Calculated properties

acid–base equilibrium [Ti(H2O)6]³⁺ ⇌ H⁺ + [Ti(OH)(H2O)5]²⁺ in aqueous medium
functional: LC-ωPBE-D3(BJ)/SMD//B3LYP-D4 with no outer waters and a literature proton hydration energy
remark: the same calculation in ωB97M-V/SMD missed its lab check; the method's mean absolute error on like measurements is 4.1 log units
acidity constant pK_a at 25 °C: -4.4

Pca2_1 Hf0.5Zr0.5O2:Al with 6.25% Al on the cation sublattice and 1.56% compensating plus 1.56% uncompensated V_O on the O sublattice, stress-free, one SQS (Hf15Zr15Al2O62), homogeneous switching, polar layers become spacers and spacers become polar
functional: r2SCAN+rVV10
mean displacement of the anion sublattice relative to the cation sublattice: 0.487 Å
path-averaged effective charge of an anion: -2.13 e

bare TiN(100), N atom (in C9H24HfN3; bonded to 2 C and Hf, and to Ti of the surface; one of 2 alike) of the adsorbed product of the step Hf(NEtMe)4 → Hf(NEtMe)3* + NEtMe*, coverage 0.86 per nm²
functional: RPBE ΔSCF on r2SCAN+rVV10 geometries
remark: not checked against measurements; the product may have lower forms; the hole is probably overscreened in this small cell
core-level N 1s binding-energy shift (relative to N bonded to 2 C and Hf in gaseous Hf(NEtMe)4, after adding the adsorbate-free surface's work function): -0.77 eV

monoclinic hafnium oxide, cobalt-for-hafnium substitution, μi = μi(pure element) for every species
functional: rev-vdW-DF2 with HSE06 band edges
remark: not checked against measurements
energy of defect formation with the Fermi level at the gap centre: 8.72 eV
favored charge state for the Fermi level at the gap center: -2 e

freestanding (110)-oriented rutile SnO2 (P42/mnm) film 4 cation layers thick, 2 × (NH in place of O) per 43 Å² on each face, 2×1 supercell
functional: one-shot HSE06 on r2SCAN+rVV10 orbitals and geometries
remark: this method missed its lab check; sensitive to the arrangement of H; the k-mesh can miss a band edge
E_vac − E_VBM(bulk) averaged over both surfaces: 7.52 eV

reaction Rh(hfac)* + O* → Rh* + CF3C(O)2CHC(CF3)O* on Rh(211), hfac: hexafluoroacetylacetonate
functional: r2SCAN+rVV10//rev-vdW-DF2
remark: the same calculation in rev-vdW-DF2 missed its lab check; the slab's lower magnetic state isn't used
activation barrier with respect to the separately adsorbed reactants: 1.59 eV

substrate-free Hf0.5Zr0.5O2 film 5 cation layers thick, cut parallel to the (111) plane of the monoclinic P21/c crystal, alternating Hf and Zr planes, 1 HF adsorbed per 49 Å² cell on each surface
functional: r2SCAN+rVV10
remark: not checked against measurements
mean cation–anion bond length in cation layer 1 (numbered from the surface, average of the two faces): 2.112 Å
mean cation–anion bond length in cation layer 2 (numbered from the surface, average of the two faces): 2.128 Å
mean cation–anion bond length in cation layer 3 (numbered from the surface, average of the two faces): 2.132 Å

surface step CH3NC(CH3)NCH* + O* → CH3NC(CH3)NC* + OH* on the (111) face of nickel
functional: rev-vdW-DF2
remark: not checked against measurements
reaction energy E_rxn, non-interacting separate adsorbates: -0.16 eV

vacant O site with 2 N occupying 2 adjacent O sites, near the amorphous Al2O3/amorphous InGaZnO4 interface, 1.5 Å into the a-InGaZnO4 from interface 1
functional: TASK
remark: one site in one model; the glass itself may hold the carrier; the same calculation in HSE06 missed its lab check
(+3/+2) charge transition level above the VBM of amorphous InGaZnO4: 0.38 eV

MoO2Br(a) → MoOBr(a) + O(a) on the Mo(321) facet
functional: harmonic transition-state theory on rev-vdW-DF2
remark: this method missed its lab check on barriers; no saddle was found on the path
log10(k1/s⁻¹), forward step, T = 200 °C: 7.5
log10(k1/s⁻¹), forward step, T = 300 °C: 8.6
log10(k1/s⁻¹), forward step, T = 400 °C: 9.4
log10 of the backward rate constant in site⁻¹ s⁻¹ at 300 °C and unit coverages: 5.1

amorphous InGaZnO4 of low density (4.75 g/cm³), Ga atom (bonded to 4 O; 3.58 Å from the defect) at interstitial H (charge +1; as a hydroxyl; nearest metals In at 2.5 Å, In at 2.6 Å, In at 2.7 Å, Zn at 2.9 Å and Ga at 3.2 Å)
functional: r²SCAN
remark: not checked against measurements; a learned potential made the glass; without the cell's charged background, about 0.2 eV higher per unit of positive charge; with the core hole its sign may differ
initial-state Ga 1s core-level shift (CLS) from the mean Ga binding energy in the defect-free film: 0.06 eV
initial-state Ga 1s core-level shift (CLS) from the same atom's binding energy in the pristine structure: 0.07 eV

a-InGaO (In:Ga = 1:2), O atom (bonded to 3 Ga; 3.87 Å from the defect) at interstitial H (charge -1; as H on metal; nearest metals Ga at 1.5 Å, Ga at 2.1 Å, In at 2.8 Å, Ga at 2.8 Å and In at 2.9 Å)
functional: r²SCAN
remark: not checked against measurements; a learned potential made the glass; usually not the lowest form at this charge; without the cell's charged background, about 0.2 eV higher per unit of positive charge; with the core hole its sign may differ
initial-state O 1s core-level shift (CLS) from the mean O binding energy in the defect-free film: 0.04 eV
initial-state O 1s core-level shift (CLS) from the same atom's binding energy in the pristine structure: -0.45 eV

wurtzite GaN with P on 4.17% of the anion sites, stress-free, Ga48P2N46 cell
functional: GGA-PBEsol
remark: not checked against measurements
ε⊥^S (static, E ⊥ c): 10.49
ε∥(0) for E ∥ c at fixed strain: 11.75

gaseous HfF3(NH2), name: amidotrifluorohafnium
functional: binary-encounter-Bethe (BEB) theory on Hartree-Fock orbitals with an ωB97M-V threshold
remark: not checked against measurements; Hartree-Fock's electronic state may differ from DFT's
maximum total electron-impact ionization cross section: 8.40 Å²
electron energy at which the ionization cross section peaks: 106 eV

the W adatom on bcc W(310), in a larger cell of 156 sites, ideal cut
functional: GGA-PBEsol
remark: the same calculation in r2SCAN missed its lab check
migration energy Em for motion along [001]: 2.10 eV
migration energy perpendicular to [001]: 2.93 eV

bare Cu(111), reaction Ru(dmbd)(CO)3 → Ru(dmbd)(CO)2* + CO* (Ru(dmbd)(CO)3 = tricarbonyl(2,3-dimethylbutadiene)ruthenium) at a full inhibitor layer of butanethiol (bound by BuSH → C4H9S* + ½ H2; 6.1 per nm²), less one molecule per cell,, 1.48 nm² cell
functional: r2SCAN+rVV10
remark: not checked against measurements; the inhibitors move aside, over an unknown barrier
reaction energy from the separated reactants to the adsorbed products: 0.80 eV

a-SiO2 (4.1 OH/nm²), etch step (*O)SiF3 + CF4(g) → *OCF3 + SiF4(g) (CF4 breaking the last Si-O back bond; once the site has reacted with 2 HF), Si site with initial Si-F bond lengths of 1.56, 1.57 and 1.57 Å and Si-O of 1.60 Å, cleavage of the 1.60 Å bond, 1.45 nm² surface cell
functional: RPBE//r2SCAN+rVV10
remark: not checked against measurements; one patch of a glass that a learned potential made; one site of one small amorphous model; the surface is metastable, as it has a lower form
binding energy of the reactant to the surface (negative if bound): 0.26 eV
overall reaction energy (isolated reactants to isolated products): -0.06 eV
overall reaction energy at the best site identified (reactants and products both separated): -0.14 eV
energy of the adsorbed products relative to the separated reactants: 0.26 eV

the (211) twin boundary in MnP-type NiSi
functional: RPBE
remark: not checked against measurements
W_sep (work of separation): 2.49 J/m²

gas-phase ion-pair dissociation e⁻ + CH2FCF3 → CF3CHF⁺ + H⁻ + e⁻, parent molecule: 1,1,1,2-tetrafluoroethane
functional: PBE0-D3(BJ)//ωB97X-D3(BJ)
remark: not checked against measurements
thermodynamic threshold (T = 0 K): 13.25 eV

(2×1) Si(100) with one hydrogen atom chemisorbed on each atom of the surface dimers, etch step (*Si)2(*SiH)SnF + HF(g) + H2O(g) → (*Si)2SnF2 + *SiH2 + H2O(g) (HF breaking the Sn-Si dimer bond, with H2O as the proton's relay; Sn in place of the reacting Si atom), supercell cross-section 1.18 nm²
functional: r2SCAN+rVV10
change in outward dipole moment per cell from the initial surface to the transition state: 0.33 e Å
q_Hirshfeld(reacting Sn, TS): 0.39 e
q_Hirshfeld(reacting Si, TS): -0.03 e
q_Hirshfeld(reacting F, TS): -0.22 e
q_Hirshfeld(reacting O, TS): -0.13 e
change in outward dipole moment per cell after the reaction step and removal of any gaseous product, relative to the surface before the step: -0.08 e Å

α-beryllium oxide, molybdenum-for-beryllium substitution
functional: r2SCAN with HSE06 band edges
remark: an unsure finite-size correction; such peaks were too low in GaN
PL band maximum ħω_max for radiative capture of a CBM electron in charge state +2: 4.32 eV

non-crystalline Si2N2O, reaction Si-N + NH3 → Si-NH2 + H-N of one molecule with one Si-N bond, 3-bond average, typical sites
functional: r2SCAN on r2SCAN+rVV10 geometries
remark: barely checked against measurements; a learned potential made the glass; probably about 0.2 eV too low, to judge by coupled cluster on molecules; at some sites the attacked bond doesn't fully break; at some sites a higher saddle may lie on the way
saddle-point energy (isolated molecule + pristine glass taken as zero): 3.04 eV

Si0.5Ge0.5(100)-(2×1), with one H on each dimer atom, etch step (*Si)2Ge(OH)2 + H2O(g) → (*Si)Ge(OH)3 + *SiH (H2O breaking the Ge-Si back bond; once the site has reacted with 1 H2O), at the Ge that starts bonded to O at 1.79, O at 1.80, Si at 2.40 and Si at 2.41 Å, whose 2.41 Å bond breaks, 1.22 nm² cell
functional: r2SCAN+rVV10
remark: one random arrangement of the alloy; so low a frequency is only rough
lower bound on the imaginary frequency of the transition state: 72 cm^-1

gas-phase dissociation Si(OMe)3 → Si(OMe)2 + OCH3
functional: CCSD(T)//ωB97X-D3(BJ)
remark: not checked against measurements
D_0: 2.84 eV